compound & symmetry & system & method & remark & result \\
\hline
β-Si$_{3}$N$_{4}$ & - & mercury-on-silicon substitution ($\mathrm{Hg_{Si}}$), charge -3, spin 1/2, about Cs symmetry, nucleus: N with 3 Si at 1.74 to 1.79 Å, 2.61 Å from the atom with the most spin & PBEsol on HSE06 geometries & this charge is never the stable one & isotropic ¹⁴N hyperfine coupling a 7.11 MHz; axial ¹⁴N hyperfine coupling b (A∥ = a + 2b) 4.43 MHz; quadrupole coupling eQVzz/h of ¹⁴N -1.82 MHz; net spin on the atom (in its Voronoi cell) 0.089 electrons \\
amorphous indium gallium zinc oxide with an atomic ratio of In:Ga:Zn = 1:3:6 & - & O atom (bonded to 1 Ga and 3 Zn; 2.76 Å from the defect) at an O vacancy holding one H (charge -1; as H on metal; the missing O was bonded to 1 In, 1 Ga and 2 Zn; nearest metals Zn at 1.6 Å, Zn at 1.8 Å, Ga at 2.2 Å, In at 2.3 Å and Zn at 2.6 Å) & r²SCAN & not checked against measurements; a learned potential made the glass; it may ionize in a larger cell; metals trap two of the electrons, and in HSE06 such forms are almost never as stable as charge +1; without the cell's charged background, about 0.2 eV higher per unit of positive charge; with the core hole its sign may differ & initial-state O 1s binding-energy shift (relative to its element's mean in the defect-free film) 0.18 eV; initial-state O 1s binding-energy shift (relative to the same atom without the defect) -0.12 eV \\
wet-etch step in which water, helped by H$_{3}$PO$_{4}$, breaks the Si-Si bond of Si(OH)$_{2}$-Si on an edge of a ten-atom silicon cluster terminated by H (cluster model of the (100) Si face) & - & 3 further explicit waters, etchant at 1 mol/L, associative path & ωB97M-V/SMD//B3LYP-D4 & this method missed its lab check; the change with temperature is unreliable & Gibbs energy barrier at 80 °C (largest rise from the reactants or any minimum reached first) 98.9 kJ/mol; log10 of the Eyring rate per bond in s⁻¹ (80 °C, 1 mol/L of etchant) -1.8; Gibbs energy barrier at 160 °C (largest rise from the reactants or any minimum reached first) 117.7 kJ/mol; log10 of the Eyring rate per bond in s⁻¹ (160 °C, 1 mol/L of etchant) -1.2 \\
gas-phase dissociation ZrH(iPr)3⁻ (rearranged) → Zr(iPr)3 + H⁻ & - & - & ωB97M-V//ωB97X-D3(BJ) & not checked against measurements & dissociation energy at 0 K 2.81 eV \\
(110) surface of germanium with every outermost atom terminated by a single hydrogen atom & - & etch step (*Ge)(*GeH)Ge(OH)2 + H2O(g) + H2O(g) → (*Ge)Ge(OH)3 + *GeH2 + H2O(g) (H2O breaking the Ge-Ge chain bond, with a second H2O as the proton's relay; once the site has reacted with 1 H2O), 1.36 nm² cell & r2SCAN+rVV10 & the saddle covers only a later part of the step & Ge-O distance at the transition state (a bond that the reaction forms) 1.84 Å; O-H distance at the transition state (a bond that the reaction forms) 1.01 Å; Ge-H distance at the transition state (a bond that the reaction forms) 1.93 Å; O-H distance at the transition state (a bond that the reaction breaks, shorter of two) 1.15 Å; O-H distance at the transition state (a bond that the reaction breaks, longer of two) 1.63 Å; Ge-Ge distance at the transition state (a bond that the reaction breaks) 3.87 Å \\
gas-phase protolysis Sc(Me-amd)Cp2 + CH3OH → Sc(CH3O)Cp2 + HMe-amd & - & HMe-amd: N,N'-dimethylacetamidine, Me-amd: N,N'-dimethylacetamidinate & PW6B95-D3(BJ)//ωB97X-D3(BJ) & the same calculation in ωB97M-V missed its lab check on transition metals' reaction enthalpies & reaction enthalpy at 298 K 33.2 kJ/mol \\
amorphous InGaZnO4 of low density (5.53 g/cm³) & - & H atom (of a hydroxyl; nearest O at 1.002 and 1.64 Å; its O has Ga at 1.95 Å (which has 4 O), Zn at 1.98 Å (4 O)) at interstitial H (charge +1; as a hydroxyl; nearest metals Ga at 2.3 Å, Zn at 2.3 Å, Zn at 2.7 Å, Ga at 2.8 Å and In at 3.0 Å) & HSE06 on r2SCAN geometries & such values missed their lab check, which had only other elements; a learned potential made the glass & quadrupole coupling C_Q of ²H 0.189 MHz; field-gradient asymmetry η 0.17 \\
reaction Ti(CH3CH(CH2)CH3)CpCl2* → TiCpCl2* + CH3CH(CH2)CH3* on Al-terminated γ-TiAl(110) & - & - & harmonic transition-state theory on r2SCAN+rVV10//rev-vdW-DF2 & the same calculation in rev-vdW-DF2 missed its lab check on barriers; the energy of spin polarization is rev-vdW-DF2's; a lower path, on which other bonds change too, may exist; the slab's lower magnetic state isn't used & log10 of the backward rate constant in s⁻¹ (300 °C, per site at unit coverages) -0.5 \\
MgO & Fm$\bar{3}$m & germanium-on-magnesium substitution ($\mathrm{Ge_{Mg}}$), charge +1, spin 1/2, about Oh symmetry, nucleus: Mg with 6 O at 2.07 to 2.13 Å, 3.01 Å from the atom with the most spin, mean of 12 alike & HSE06 & this charge is never the stable one; the isotropic part lacks core polarization & isotropic ²⁵Mg hyperfine coupling a 0.43 MHz; axial ²⁵Mg hyperfine coupling b (A∥ = a + 2b) -0.08 MHz \\
S-covered ZrN(100) at a coverage of 2.4 S atoms/nm², starting from the clean surface & - & 0.84 nm² cell & RPBE//r2SCAN+rVV10 & - & work function 4.60 eV; change in work function from the unmodified surface 2.47 eV \\
second transition state in the aqueous cleavage of the Ge-Ge bond of GeH(GeH3)(OH)-GeH3 (a cluster model of germanium) by water (helped by NH3) & - & 3 further explicit waters, etchant at 1 mol/L, associative path; at this point: Ge-Ge breaks & B3LYP-D4/C-PCM & - & Ge-Ge distance (bond to the leaving group) 3.185 Å; magnitude of the imaginary frequency 53 cm-1 \\
cubic Y$_{2}$O$_{3}$ & Ia$\bar{3}$ & nitrogen-vacancy pair ($\mathrm{N_{O}}$–$\mathrm{V_{O}}$), charge +2, spin 1/2, about C1 symmetry, nucleus: O with 4 Y at 2.24 to 2.34 Å, 2.89 Å from the atom with the most spin & HSE06 & - & isotropic ¹⁷O hyperfine coupling a -6.32 MHz; axial ¹⁷O hyperfine coupling b (A∥ = a + 2b) -5.44 MHz; quadrupole coupling eQVzz/h of ¹⁷O 0.79 MHz; field-gradient asymmetry η 0.38; net spin on the atom (in its Voronoi cell) 0.031 electrons; net s spin on the atom (in its PAW sphere) 0.001 electrons \\